At the MACE-MPA-0 (machine-learned potential) level, monoclinic Ag3Cu3Sn2 (space group Pm) (+1% biaxial strain in the (100) plane) shows a volume of 17.0 Å3/atom.

At the PBE0 level, monoclinic ordered Sc0.125Ga0.5Al0.375N (space group Pm) shows a calculated band gap Eg of 4.71 eV.